Task: estimate the DFT-PBEsol result for O3 Sn1 Zr1 in Amm2, no. 38 (+1% biaxial strain in the (010) plane).
Answer: average volume per atom 15 Å3/atom

Task: estimate the DFT-PBEsol result for HfZr2In in P4/mmm (remark: doubtful).
Answer: average Fermi velocity 3.125 10⁵ m/s

Task: estimate the LAK result for V2TeSe6 in P-31m.
Answer: electronic DOS in a window of about ±0.2 eV centered on the Fermi energy 0.997 states/eV per atom, spin polarisation of the electronic states near the Fermi level 84.53 % and maximum spin magnetic moment on a single atom 1.605 Bohr magnetons

Task: estimate the DFT-PBEsol result for Sr2ZrPbO6 in R3 (remark: doubtful).
Answer: hole conductivity effective mass (directional harmonic mean) 1.822 m_e

Q: What does DFT-PBEsol give for Fe5In2Si in Fmmm (on the lattice of Fe5Al2Si)?
A: The nearest-neighbor distance averaged over all atoms is 2.360 Å and the ⟨d_NN⟩ (In site, 14-fold coordination) is 2.639 Å.

Q: What does DFT-PBEsol give for C7 Si4 Ti3 in R3m, no. 160?
A: The onset energy of strong light absorption (abs. coeff. 10/μm) is 1.253 eV, the R at 589 nm is 37.21 %, the real part of the complex refractive index at 589 nm is 3.906, the 589 nm extinction coefficient is 0.903, the real part of the complex refractive index at 193 nm is 2.486 and the 193 nm extinction coefficient is 2.003.

Q: What does DFT-PBEsol give for La2 Mg2 Pt3 in R-3m, no. 166?
A: The enthalpy of formation is -0.8 eV atom⁻¹.

Task: estimate the DFT (LDA) result for B8 barium oxide (-2% biaxial strain in the (10-10) plane) (remark: doubtful).
Answer: hole conductivity effective mass (directional harmonic mean) 0.859 m_e

Q: What does DFT-PBEsol give for C3 S2 Ti6 in C2/m, no. 12 (-2% biaxial strain in the (100) plane)?
A: The average volume per atom is 12 Å3/atom.

Task: estimate the EAM (force field) result for Ti3MoAl2 in Cmmm (+3% biaxial strain in the (100) plane).
Answer: elastic strain energy 14.82 meV atom⁻¹ and avg. in-plane stress (+ = tension) 4.171 GPa

Q: What does DFT-r2SCAN give for Cu4 Sc3 in I4/mmm, no. 139 (+1.6% biaxial strain in the (001) plane, other dimensions held)?
A: The net magnetic moment μ is 0.1 μB per atom.

Q: What does DFT-HSE06 give for La2Rh4PtBi3 in P-4m2?
A: The average volume per atom is 22 Å3/atom.